First-principles data

* shorted capacitor with a tetragonal BaTiO₃ (001) ferroelectric layer (P4mm) on SrRuO₃(001) with SrO termination and under Ag(001), 17 cation planes thick, ending in TiO2, cubic perovskite SrRuO3 and fcc Ag strained to fit the film, abrupt single-domain model, polarized away from the top interface, at the interface that the polarization points toward: r²SCAN+rVV10 (remark: not checked against measurements) distance from the film's outermost cations to the electrode's first plane 1.88 Å, buckling of the electrode's first plane 0.14 Å, Bader charge of the nearer half of the electrode 0.44 e/nm², mean Bader charge of the film's outermost O -1.32 e, greatest height of the film's O beyond its outermost cations -0.11 Å
* w-AlN(0001) capacitor (Al(111) electrodes, shorted, V = 0), 12 cation planes thick, fcc Al strained to fit the film, abrupt single-domain model, at the interface that the polarization points toward: r²SCAN+rVV10 (remark: not checked against measurements; an electrode reconstructed) distance from the film's outermost cations to the electrode's first plane 2.60 Å, buckling of the electrode's first plane 0.17 Å, Bader charge of the nearer half of the electrode -3.32 e/nm², mean Bader charge of the film's outermost N -2.41 e, greatest height of the film's N beyond its outermost cations -0.59 Å
* a shorted capacitor of wurtzite Ga0.67Sc0.33N (0001) between Rh(111) electrodes, 8 cation planes thick, ordered alloy with zigzag chains of the rarer cation, fcc Rh strained to fit the film, abrupt single-domain model, at the interface that the polarization points toward: r²SCAN+rVV10 (remark: not checked against measurements) distance from the film's outermost cations to the electrode's first plane 2.37 Å, buckling of the electrode's first plane 0.24 Å, Bader charge of the nearer half of the electrode -2.79 e/nm², mean Bader charge of the film's outermost N -1.63 e, greatest height of the film's N beyond its outermost cations -0.51 Å
* NiAl/Ga₀.₆₇Sc₀.₃₃N/NiAl stack in short circuit ((0001)-oriented wurtzite film, Al-terminated (001) electrodes), 8 cation planes thick, ordered alloy with zigzag chains of the rarer cation, CsCl-type NiAl strained to fit the film, abrupt single-domain model, at the interface that the polarization points toward: r²SCAN+rVV10 (remark: not checked against measurements) distance from the film's outermost cations to the electrode's first plane 2.64 Å, buckling of the electrode's first plane 0.18 Å, Bader charge of the nearer half of the electrode 0.02 e/nm², mean Bader charge of the film's outermost N -1.66 e, greatest height of the film's N beyond its outermost cations -0.58 Å